According to r2SCAN+rVV10, MgNi3 [P-4m2] has a DOS within ~0.4 eV of EF of 1.076 states/eV per atom.